oxygen interstitial near the heterointerface of an amorphous SiO2 film on amorphous InGaZnO4, 2.9 Å into the amorphous InGaZnO4 from interface 2, bonded to 2 O + 1 Zn at charge +2, bonded to 1 In + 1 Si + 2 Zn at charge -2
functional: hybrid DFT (HSE06)
remark: one site in one model; a metastable level; the glass itself may hold the carrier; its depth differs with its charge; this method missed its lab check
Fermi level above the amorphous InGaZnO4 VBM at which charge states 0 and -1 have equal formation energy: 2.26 eV
thermodynamic transition level (0/-1), energy below the conduction band minimum of amorphous InGaZnO4: 0.36 eV
Fermi level above the amorphous SiO2 VBM at which charge states 0 and -1 have equal formation energy: 3.43 eV
thermodynamic transition level (0/-1), energy below the conduction band minimum of amorphous SiO2: 4.04 eV

interstitial O near the interface of amorphous Al2O3 on amorphous InGaZnO4, 3.9 Å into the amorphous InGaZnO4 from interface 1, bonded to 1 Ga + 2 O at charge +2, bonded to 1 Ga + 2 In at charge -2
functional: DFT (r2SCAN)
remark: one site in one model; the glass itself may hold the carrier; the same calculation in HSE06 missed its lab check
Fermi level above the amorphous InGaZnO4 VBM at which charge states 0 and -2 have equal formation energy: 0.78 eV